First-principles data

Calculations on InGaZnO$_{4}$:Ti (R3m, 25% substitution on the Ga site, [Ti] = 3.1×10²¹ cm⁻³) (crystalline, Ga and Zn in distinct layers, ordered neutral dopants, lattice constants fixed at pristine r2SCAN values, SOC neglected) with DFT-r2SCAN (remark: not checked against measurements; dopant states pin the Fermi level, so the carrier count is an estimate) yield a mean energy of the second-lowest majority-spin Ti d level in the conduction band (above the valence band edge) of 3.89 eV, a bottom of the second-lowest majority-spin Ti d level in the conduction band (above the valence band edge) of 3.52 eV, a top of the second-lowest majority-spin Ti d level in the conduction band (above the valence band edge) of 4.47 eV, a filling of the second-lowest majority-spin Ti d level in the conduction band of 1 % and a share on Ti of the second-lowest majority-spin Ti d level in the conduction band of 75 %.

With LAK on r²SCAN geometries, we obtain for β-Ga2O3 (C2/m) with Ti on 4.17% of the Ga sites (1.6×10²¹ cm⁻³) (periodic array of neutral dopants, site beside 6 O, at the undoped r2SCAN lattice, site symmetry m, no spin-orbit coupling) (remark: not checked against measurements; dopant states pin the Fermi level, so the carrier count is an estimate) a mean energy of the second-lowest majority-spin Ti d level in the conduction band (above the valence band edge) of 4.81 eV, a bottom of the second-lowest majority-spin Ti d level in the conduction band (above the valence band edge) of 4.63 eV, a top of the second-lowest majority-spin Ti d level in the conduction band (above the valence band edge) of 5.12 eV, a filling of the second-lowest majority-spin Ti d level in the conduction band of 0.0 % and a share on Ti of the second-lowest majority-spin Ti d level in the conduction band of 82 %.